DFT results

PBEsol gives Hf3MnZr2 (Cmmm) a theoretical band gap of 0.00 eV.

PBEsol predicts that TiTa5 (P21/m) has a density of states within about 0.4 eV of the Fermi level of 1.427 states/eV per atom.

PBEsol gives the (100) surface of Pt5Ag6 (C2/m) (9.1 Å film) a work function of 5.36 eV.

PBEsol predicts that In5PS3Sb2 (Pmm2) has an onset of strong absorption (10 per μm) of 1.827 eV, a reflectance at 589 nm of 34.09 %, a refractive index at 589 nm of 3.663, an extinction coefficient at 589 nm of 0.698, a refractive index at 193 nm of 1.069 and an extinction coefficient at 193 nm of 1.961.

Measurements on SSeTa (phase not stated) find a band gap of 0 eV (a metal, no gap). LDA predicts that SSeTa (Cm) has a theoretical band gap of 0.00 eV.

WC predicts that a (110) film of TiRu (about 9 Å thick, with Ta for the outermost Ti) has a theoretical band gap of 0.00 eV.

rVV10 gives CS2V2 (P-3m1) a formation energy of -0.81 eV per atom.

r2SCAN predicts that a neutral Pt vacancy (next to 10 Mo and 2 W) in WMo8Pt3 (P2/m) (24-atom cell) has a density of states within about 0.4 eV of the Fermi level of 0.863 states/eV per atom.

r2SCAN predicts that CuK2Na2PdS4 (Cm) has a formation energy of -0.95 eV per atom.

MACE-MPA-0 (machine-learned potential) predicts that La2Ni2Sn (P2/m) has a volume of 23.0 Å³ per atom.

r2SCAN gives a slab cut parallel to the (010) plane of Co5Ga6Ni (about 12 Å thick ({110} on the underlying cubic axes), with Fe for the outermost Co) a density of states within about 0.2 eV of the Fermi level of 0.437 states/eV per atom, a spin polarisation near the Fermi level of -9.35 % and a largest spin moment on one atom of 2.700 μB.

HSE06 predicts that the (100) surface of In3AsSb2 (C2/m) (9.1 Å film) (remark: doubtful: it includes the strain energy of another functional's geometry) has a surface energy of 0.29 J/m².

PBEsol gives an Al_Zn center in AgInSc4Zn2 (R-3m) (1 in 8) a density of states within about 0.4 eV of the Fermi level of 0.858 states/eV per atom.

r2SCAN gives a Ge_Fe center in diiron trioxide (R-3c) (1 in 16) a lattice constant a of 5.062 Å, a lattice constant c of 13.70 Å, a mean distance from the doped site to its 6 nearest neighbours of 1.923 Å and a change in volume per atom of 17.25 %.

r²SCAN+D3(BJ)+SOC gives the (311) surface of MgPt3 (Pm-3m) (10.6 Å film) a work function of 4.67 eV.

HSE06 gives a Ge2Si(10-10) slab (P-3m1) (3.4 Å film, hydrogen-capped) an ionization potential of 5.52 eV.